When Cl on C's site at the C core of the basal 90° Shockley partial in SiC (space group P63mc) (4H polytype, Burgers vector 1/3⟨1-100⟩, line along ⟨11-20⟩, glide plane (0001), core structure: glide set, with the single-period reconstruction, one defect per 12.3 Å of line) is calculated with HSE06 on r2SCAN geometries (remark: not checked against measurements), the most stable charge state (at the core, Fermi level at mid-gap) is 1 e, the most stable charge state (in the bulk, Fermi level at mid-gap) is 3 e, the transition level above the bulk valence band (+2/+1, at the core) is 1.36 eV, the transition level above the bulk valence band (+1/-1, at the core) is 2.43 eV, the transition level above the bulk valence band (+3/+2, in the bulk) is 1.85 eV and the transition level above the bulk valence band (+2/+1, in the bulk) is 2.23 eV.
When Ti_Ga at the Ga core of the 90° Shockley partial dislocation in gallium monoarsenide (space group F-43m, no. 216) (Burgers vector 1/6⟨112⟩, line along ⟨110⟩, glide plane (111), core structure: glide set, with the double-period reconstruction, one defect per 16.0 Å of line) is calculated with HSE06 on r2SCAN geometries (remark: not checked against measurements), the most stable charge state (at the core, Fermi level at mid-gap) is 0.00 e, the most stable charge state (in the bulk, Fermi level at mid-gap) is 0.00 e, the transition level above the bulk valence band (+1/0, in the bulk) is 0.29 eV and the transition level above the bulk valence band (0/-1, in the bulk) is 1.17 eV.